Simulation summary

AgTeSe$_{3}$ (No. 12), positive charge carriers (holes) by r2SCAN+SOC (remark: The undoped crystal's own electrons and holes change the coefficient by 10 μV/K or more up to 10²⁰ per cm³ at 300 K, up to 10²⁰ at 600 K and up to 10²¹ at 900 K, and the second set's often at heavier doping and lower temperature too. Those values, of which some even have their sign reversed, hang on the overlap, and on giving electrons and holes the same relaxation time. r2SCAN can close a real gap. HSE06 gives these bands a gap of 0.16 eV) => Seebeck coefficient (1e+19 cm⁻³ doping, 300 K) -10 μV/K
lithium hydrogen difluoride (No. 166), positive charge carriers (holes) by HSE06+SOC => Seebeck coefficient (1e+18 cm⁻³ doping, 300 K) 844 μV/K, Seebeck coefficient (1e+19 cm⁻³ doping, 300 K) 645 μV/K, Seebeck coefficient (1e+20 cm⁻³ doping, 300 K) 447 μV/K, Seebeck coefficient (1e+21 cm⁻³ doping, 300 K) 251 μV/K
MgSn$_{2}$O$_{3}$ (No. 62), positive charge carriers (holes) by r2SCAN+SOC => Seebeck coefficient (1e+21 cm⁻³ doping, 300 K) 24 μV/K
Sc2Zr8O19 (P-4m2), holes by r2SCAN+SOC (remark: The holes are so heavy that they may hop rather than move in bands, which the calculation assumes) => Seebeck coefficient (1e+21 cm⁻³ doping, 300 K) 92 μV/K